Compound  System  Method  Isotropic ⁹Be hyperfine coupling a [MHz]  Axial ⁹Be hyperfine coupling b (A∥ = a + 2b) [MHz]  Quadrupole coupling eQVzz/h of ⁹Be [MHz]  Net spin on the atom (in its Voronoi cell) [electrons]
GaN (gallium nitride)  F interstitial adjacent to a Be dopant on a Ga site (F_i–Be_Ga), charge -1, spin 1/2, about Cs symmetry, nucleus: Be with 1 F at 1.54 Å and 3 N at 1.80 to 1.82 Å, part of the defect, 3.12 Å from the atom with the most spin  PBEsol on HSE06 geometries  0.66  -0.51  0.79  0.001